Simulation summary

With LAK ΔSCF on r²SCAN geometries, we obtain for an O atom (of a hydroxyl; neighbours Zn at 1.88 Å (which has 4 O), Zn at 1.98 Å (4 O); H at 0.986 Å; 0.99 Å from the defect) at interstitial H (charge -1; as a hydroxyl; nearest metals Zn at 2.2 Å, Zn at 2.4 Å, Ga at 2.5 Å, Ga at 3.0 Å and Ga at 3.0 Å) in amorphous gallium zinc oxide with an atomic Ga:Zn ratio of 1:1 (remark: a learned potential made the glass; metals trap two of the electrons; includes a lasting rearrangement of the glass; without the cell's charged background, about 0.2 eV higher per unit of positive charge) a ΔEB(O 1s) with respect to the pristine-film O average of 0.47 eV.